magnesium mercury telluride (MgHgTe2) (I-42d); DD-r2SCANH with spin-orbit coupling; DD-r²SCANH direct–fundamental gap difference Eg,dir − Eg 0.00 eV
magnesium beryllium arsenide (Mg5Be7As8) (P21/m); r2SCAN+rVV10; modulus of rigidity 47 GPa; tensile modulus 117 GPa
Ta24Os5Au3 intermetallic (Im-3), (211) slab; DFT (r2SCAN); surface energy 3.03 J/m^2
ZnScNb2N5 (Cm); DFT (r2SCAN); calculated minimum direct band gap 1.86 eV
Al4SiC2 (P3); DFT (r2SCAN); net magnetization 0.00 μB per atom
LiBaNi2Al4O11 (R-3m); DFT (r2SCAN); ΔHf -2.55 eV atom⁻¹
PdGeS3 (Pbam); rev-vdW-DF2; net magnetization 0.00 μB per atom
Ti2P4TeSe11 (P1); r2SCANh; calculated band gap with SOC 1.77 eV; ρ 3.99 g cm⁻³; signed distance to the hull of all other phases (positive above) 16 meV per atom
CoAl3 intermetallic (C2/m); DFT (r2SCAN); net magnetization 0.00 μB per atom
Fe2Se3 (R-3c); DFT (r2SCAN) (remark: the magnetic order is undecided); maximum magnetic moment on an individual atom 3.45 Bohr magnetons; saturation magnetic polarisation Js 0.00 T
NaCa3Ni2Co2N4 (Cmm2); DFT (PBEsol); modulus of rigidity 56 GPa; tensile modulus 142 GPa
HfNbMn3Zn intermetallic (P63mc), (11-23) slab; DFT (r2SCAN); surface energy 2.19 J/m^2